Simulation summary

## Ni<sub>2</sub>ZnSn<sub>4</sub> (R-3m)
r2SCAN results
E<sub>f</sub>: -0.13 eV per atom

## WV<sub>2</sub>S<sub>6</sub> (C2/m)
PET-OMAD-S (machine-learned potential) results
remark: doubtful: it includes the strain energy of another functional's geometry
E<sub>f</sub>: -0.85 eV per atom

## Cu<sub>3</sub>Al<sub>2</sub>Sn (Amm2)
PBEsol results
E<sub>f</sub>: -0.01 eV per atom

## Li<sub>3</sub>CrH<sub>6</sub> (C2/m)
MS1 results
remark: doubtful: it includes the strain energy of another functional's geometry
E<sub>f</sub>: -0.34 eV per atom

## TiRu<sub>2</sub>Al<sub>5</sub> (Pmmm)
HSE06 results
E<sub>f</sub>: -0.53 eV per atom

## Pd<sub>2</sub>Pt<sub>13</sub> (P-1)
PET-OMat-S (machine-learned potential) results
E<sub>f</sub>: -0.02 eV per atom

## Mg<sub>2</sub>PbSnSe<sub>4</sub> (P2/m)
r2SCAN results
E<sub>f</sub>: -0.95 eV per atom

## Mg<sub>2</sub>TiHg (P4/mmm)
SG4 results
E<sub>f</sub>: -0.08 eV per atom

## Ti3Cr3CN5 (P3m1)
r2SCAN results
E<sub>f</sub>: -1.22 eV per atom

## Ti<sub>4</sub>Mn<sub>3</sub>Fe (P4/mmm)
PET-OMat-S (machine-learned potential) results
E<sub>f</sub>: -0.32 eV per atom

## Au<sub>4</sub>Mg<sub>3</sub> (Immm)
PBEsol results
E<sub>f</sub>: -0.54 eV per atom

## ScInS<sub>2</sub> (R3m)
r2SCAN results
E<sub>f</sub>: -1.50 eV per atom

## Ga2BiSb (P-4m2), P-4m2 order with 33% unlike pairs
PET-MAD-S 1.6 (machine-learned potential) results
E<sub>f</sub>: -0.13 eV per atom

## C10H10F6IN2P (C2/m)
HSE06+D3(BJ) results
E<sub>f</sub>: -0.70 eV per atom

## LaNiNb<sub>2</sub>O<sub>7</sub>Cl (P4/mmm)
PBEsol results
remark: doubtful
E<sub>f</sub>: -2.51 eV per atom

## Cd<sub>3</sub>S<sub>2</sub>Te (P6<sub>3</sub>mc)
LDA results
remark: doubtful: it includes the strain energy of another functional's geometry
E<sub>f</sub>: -0.51 eV per atom

## Y<sub>3</sub>AlN (Pm-3m)
LDA results
remark: doubtful: it includes the strain energy of another functional's geometry
E<sub>f</sub>: -1.13 eV per atom

## CaCu2As2 (P4/nmm)
vdW-DF3-opt2 results
E<sub>f</sub>: -0.50 eV per atom

## Rb<sub>2</sub>Cu<sub>2</sub>STe (Amm2)
PBEsol results
E<sub>f</sub>: -0.61 eV per atom

## Ir2NiSn (P4/mmm)
RPA@PBEsol results
remark: doubtful: it includes the strain energy of another functional's geometry
E<sub>f</sub>: -0.09 eV per atom

## Ca2MgAuN (P4/mmm)
HSE06 results
E<sub>f</sub>: -0.65 eV per atom

## Rh<sub>6</sub>ZnPt (Cmmm)
r2SCAN results
E<sub>f</sub>: -0.12 eV per atom

## Mg2CuAlS4 (I-42m)
MACE-MPA-0 (machine-learned potential) results
E<sub>f</sub>: -1.11 eV per atom

## Mo3Rh4Co (Cmm2)
PBEsol results
E<sub>f</sub>: -0.05 eV per atom

## Na<sub>2</sub>MgCl<sub>2</sub>Br<sub>2</sub> (Cmmm)
vdW-DF2 results
E<sub>f</sub>: -2.00 eV per atom

## Cd3S2Se (R3m)
rev-vdW-DF2 results
remark: doubtful: it includes the strain energy of another functional's geometry
E<sub>f</sub>: -0.68 eV per atom

## InAl5AsSb5 (P3m1)
HSE06 results
remark: doubtful: it includes the strain energy of another functional's geometry
E<sub>f</sub>: -0.31 eV per atom

## AgCuBi<sub>2</sub>O<sub>2</sub>Se<sub>2</sub> (P-4m2)
r2SCAN results
E<sub>f</sub>: -0.71 eV per atom

## SrCuS<sub>2</sub> (P4/mmm)
SevenNet-0 (machine-learned potential) results
E<sub>f</sub>: -1.03 eV per atom

## tetragonal perovskite strontium stannate
r2SCAN results
E<sub>f</sub>: -2.51 eV per atom

## BaCe<sub>2</sub>O<sub>4</sub> (Cmcm)
PBEsol results
E<sub>f</sub>: -3.15 eV per atom

## niobium oxide dibromide (NbOBr<sub>2</sub>) (C2)
r²SCAN+rVV10 results
remark: doubtful: it includes the strain energy of another functional's geometry
E<sub>f</sub>: -1.95 eV per atom